First-principles data

[r²SCAN] largely disordered Al3Ru on amorphous HfO2 with 2 O/nm² between them (remark: a learned potential made the glass; this method failed its lab check): effective work function = 3.615 eV